DFT results

crystal  system  functional  remark  quadrupole coupling C_Q of ¹⁷O [MHz]
low-density amorphous InGaZnO$_{4}$ (4.75 g/cm³)  O atom (bonded to 2 In and 2 Zn at 1.99 to 2.19 Å), non-defective cell, melt-quench realization 6  LAK on r2SCAN geometries  such values missed their lab check; a learned potential made the glass  -1.86